DFT results

compound & space group & case & method & result \\
\hline
rhombohedral Li$_{2}$HfWO$_{6}$ & R3, no. 146 & under uniaxial strain of +2.4% in the [0001] direction & PBE & unit-cell edge length a 5.172 Å; length of lattice vector c 14.28 Å; theoretical density 7.114 g cm⁻³; ⟨d$_{NN}$⟩ 1.969 Å; minimum distance from Hf to its nearest neighbors 2.013 Å; longest Hf–neighbour distance in the first coordination sphere 2.181 Å \\
monoclinic HfPtS$_{4}$ & P2/m, no. 10 & biaxially strained by -1.2% in the (100) plane & rev-vdW-DF2 & unit-cell edge length a 5.801 Å; b-axis length 3.560 Å; length of lattice vector c 5.825 Å; theoretical density 6.933 g cm⁻³; ⟨d$_{NN}$⟩ 2.447 Å; minimum distance from Hf to its nearest neighbors 2.529 Å \\